Simulation summary

| Formula | System | Functional | Remark | Ligand-uptake reaction energy [eV] |
|---|---|---|---|---|
| amorphous HfF4 | reaction HfH3* + F* + H2(g) → HfH4* + HF(g) at a top Hf atom (originally bonded to 6 F), 1.39 nm² cell | RPBE//r2SCAN+rVV10 | not checked against measurements; includes a rearrangement of the surface; one site of one small amorphous model | 2.10 |